Calculated properties

At the r2SCANh level, Sr6Ca2N4Se (space group #160) (-0.8% biaxial strain parallel to (0001)) shows a theoretical smallest direct gap of 0.876 eV.